Within r²SCAN, trigonal Ba4 H15 K1 Li2 Ru2 (space group P-3m1, #164) is found to have a bulk modulus of 37 GPa.
Within r²SCAN, Sr4Ir6O19 (space group I23) (wavelength: 633, thickness: 10) is found to have a total solar absorptance of a smooth, flat surface of 60 %, a daylight transmittance at a film thickness of 10 nm of 88 %, a spectral bandwidth of optical hyperbolicity of 0.00 eV, a difference in reflectivity between polarization directions at a wavelength of 633 nm of 0 points, a volume-normalized absorption cross-section of a small spherical particle in water, averaged over λ = 400–700 nm of 20.6 μm² per μm³ and a volume-normalized absorption cross-section of a small spherical particle in water, averaged over λ = 700–1350 nm of 17.1 μm² per μm³.
Within HSE06, wurtzite LaN (space group P63mc, #186) is found to have a calculated energy band gap of 2.15 eV.
ScNb2CN2 (space group P-3m1) (spin-orbit: if heavy) was studied in anisotropic Eliashberg theory in r²SCAN, where its anisotropic Eliashberg Tc (r2SCAN, with any spin-orbit correction) equals 10.8 K.
cubic O12 Po4 Rb3 (space group Im-3m, #229) was studied in r²SCAN, where its rigidity modulus equals 87 GPa and its Young modulus equals 211 GPa.
orthorhombic ZnGeN2 was studied in HSE06, where its calculated energy band gap equals 3.28 eV. In experiments on ZnGeN2 (Pna21), the band gap is 3.4 eV (direct).
Within G0W0 from r²SCAN (with r²SCAN's spin-orbit coupling added), tetragonal I2 Sr1 (space group P42/mnm, #136) is found to have a calculated minimum direct band gap (G0W0+SOC) of 6.04 eV and a calculated G0W0+SOC direct–fundamental gap difference of 0.00 eV.
Within a fit to the RPA's screening (on r²SCAN's bands), monoclinic Cs4 S3 Te3 (space group P21/m, #11) is found to have a range-separation parameter μ of 1.15 Å⁻¹.
Within linear response in r²SCAN, hexagonal B6 Mo1 Ti1 V1 (space group P6mm, #183) is found to have a λep of 0.51.
orthorhombic Ag1 Nb1 O3 (space group Pmc21, #26) was studied in an optimally tuned hybrid (PBE-based, with a spin-orbit correction), where its calculated lowest direct band gap minus fundamental band gap from the optimally tuned hybrid equals 0.14 eV.
Within r²SCAN, a tetragonal Cu1 Ga1 Ge1 P4 Si1(116) slab (space group I-4, #82) (remark: may be polar) is found to have a surface formation energy of 1.11 J/m².
Within r²SCAN, hexagonal C2 Ti1 V1 (space group P63/mmc, #194) is found to have a ρ of 5.37 g/cm³, a formation energy ΔEcp relative to the most competing phases of 85 meV/atom, a cohesive energy Ec of 6.85 eV atom⁻¹ and a density of states at the Fermi level of 0.48 per eV per atom.
Within PBEsol, Sr4Ga10Sn13 (space group I-43m) is found to have an E_form of -0.22 eV atom⁻¹.
cubic Pd2 S1 (space group Pn-3m, #224) was studied in r²SCAN, where its ρ equals 6.20 g/cm³, its cohesive energy Ec equals 3.59 eV atom⁻¹ and its density of states at the Fermi level equals 0.507 per eV per atom.
Within vdW-DF-cx, tetragonal Se2 Y1 (space group P4/nmm, #129) is found to have a net magnetic moment μ of 0.00 μ_B/atom.
Within r²SCAN+rVV10, rhombohedral Al1 Be1 Sr2 (space group R3m, #160) is found to have an E_form of 0.01 eV atom⁻¹.